Simulation summary

optB88-vdW//rev-vdW-DF2 run on MoO2Cl2* + BH2* → MoO2Cl* + BH2Cl* on Mo(110) (remark: this method puts whole depositions too far uphill) finished: reaction energy (each species adsorbed separately) = 0.51 eV
RPBE//rev-vdW-DF2 run on CO(ads) → C(ads) + O(ads) over Al-terminated Al3Ta (110) (remark: not checked against measurements) finished: reaction energy (each species adsorbed separately) = -0.39 eV
r2SCAN+rVV10//rev-vdW-DF2 run on the reaction Ir(C2H4)2(Cp)* → Ir(C2H4)(Cp)* + C2H4* on Ir(211) (remark: this method puts whole depositions too far uphill) finished: reaction energy (each species adsorbed separately) = -1.89 eV
ωB97M-V//r2SCAN+rVV10 run on hydroxylated (-111) surface of monoclinic ZrO2, with 4.5 bridging OH groups per nm², reaction [C4H10O3P]H* + MoO2Cl2 → [C4H10O3P]MoO2Cl* + HCl at a full inhibitor layer of butylphosphonic acid (bound by BuPO3H2 + OH* → PC4H10O3* + H2O; 4.5 per nm²), 1.33 nm² cell (remark: not checked against measurements; a chelated product may be lower; the reference layer relaxed to a lower form; the separated products may be too high) finished: reaction energy (from the separated reactants to the separated products) = 0.17 eV
RPBE//rev-vdW-DF2 run on the reaction CH3C(CH3)CH3* → CH3C(CH2)CH3* + H* on Ru(0001) (remark: not checked against measurements) finished: reaction energy (each species adsorbed separately) = -0.71 eV
RPBE//rev-vdW-DF2 run on CCCCC* → CCCC* + C* on Ni/Si-terminated NiSi(111) (remark: not checked against measurements; the surface itself rearranges) finished: reaction energy (each species adsorbed separately) = 0.01 eV
optB88-vdW//r2SCAN+rVV10 run on a-Al2O3 slab with 7.2 surface OH per nm², reaction O-H* + MoO2Br2 → O-MoO2Br* + HBr at a full inhibitor layer of acetylacetone (enol) (bound by Hacac + OH* → C5H7O2* + H2O; 3.6 per nm²), less one molecule per cell,, 1.11 nm² cell (remark: not checked against measurements; one patch of a glass that a learned potential made; the slab has a lower form) finished: reaction energy (from the separated reactants to the adsorbed products) = -0.82 eV, reaction energy (from the separated reactants to the separated products) = -0.77 eV
r2SCAN+rVV10//rev-vdW-DF2 run on surface reaction cyclo[CH2CH2CH2CH2CH2CH2](ads) → cyclo[CH2CH2CH2CH2CH2CH](ads) + H(ads) on Ni(111) (remark: not checked against measurements) finished: reaction energy (each species adsorbed separately) = 0.27 eV
r2SCAN+rVV10 run on a-Si3N4 with 4.3 NH2/nm² and 4.3 NH/nm², reaction PhSH → SPh* + H* (by S-H scission, opening one of the surface's Si-N bonds; PhSH = benzenethiol), 1.16 nm² cell (remark: not checked against measurements; its edge-sharing tetrahedra may be unusually reactive; one patch of a glass that a learned potential made; the slab has a lower form) finished: reaction energy (from the separated reactants to the adsorbed products, with the surface annealed) = -0.73 eV
rev-vdW-DF2 run on the reaction Ir(CH2CHCH2)(CH2CHCH)* → Ir(CH2CHCH2)* + CH2CHCH* on Al/Ir-terminated IrAl(110) (remark: this method puts whole depositions too far uphill) finished: reaction energy (each species adsorbed separately) = 0.89 eV
rev-vdW-DF2//r2SCAN+rVV10 run on AlN(0001), with three F for every four top Al atoms, etch step *AlF2 + HF(g) → *AlF2-F + H (on 1 N) (HF splitting its H-F bond), 1.00 nm² cell (remark: not checked against measurements; other bonds change too; the polar slab has an unscreened field; the product isn't quite the equation's) finished: reaction energy (from the separated reactants to the product) = -0.89 eV
rev-vdW-DF2 run on Br atom transfer from adsorbed SiBr2I to the Si-terminated Mo3Si(110) surface, leaving SiBrI* (remark: not checked against measurements) finished: reaction energy (each species adsorbed separately) = 0.08 eV
optB88-vdW//rev-vdW-DF2 run on the reaction CH3CHCH2* → CH3CCH2* + H* on Si-terminated tetragonal WSi2(112) (remark: not checked against measurements) finished: reaction energy (each species adsorbed separately) = -0.02 eV
rev-vdW-DF2//r2SCAN+rVV10 run on F-covered amorphous HfO2 (6.7 F atoms/nm²), ligand transfer F* + Ga(NMe2)3 → NMe2* + GaF(NMe2)2, which hands NMe2 to a top Hf atom (originally bonded to 5 F and 1 O), 1.19 nm² cell (remark: not checked against measurements; one patch of a glass that a learned potential made; the product has a lower form; the surface is metastable, as it has a lower form) finished: reaction energy (from the separated reactants to the separated products) = 0.35 eV, desorption energy of the gaseous product = 1.08 eV
r2SCAN+rVV10 run on Si(100)-(2×1), with one H on each dimer atom, reaction Si-H* + SiCl4 → Si-SiCl3* + HCl, 1.18 nm² cell (remark: not checked against measurements; other bonds change too) finished: reaction energy (from the separated reactants to the adsorbed products) = 0.30 eV, reaction energy (from the separated reactants to the separated products) = 0.47 eV, desorption energy of the gaseous product = 0.17 eV
RPBE//r2SCAN+rVV10 run on Ge(100)-(2×1), with one Br on each dimer atom, etch step (*Ge)2GeBr2 → the surface without it + GeBr2(g) (GeBr2 leaving; once the site has reacted with 1 Br2), 1.28 nm² cell (remark: r2SCAN+rVV10 missed its lab check on desorption; includes the strain of a crowded layer) finished: reaction energy (to the separated products) = -1.83 eV